With PBE+D3(BJ), we obtain for Re2WTiTe8 in Pm (under 1 GPa) a DOS near E_F (about ±0.4 eV) of 0.444 states/eV per atom.

Calculations on Ga4NPAs2 in R3m with PET-MAD-S 1.6 (machine-learned potential) yield a formation energy per atom of -0.3 eV atom⁻¹.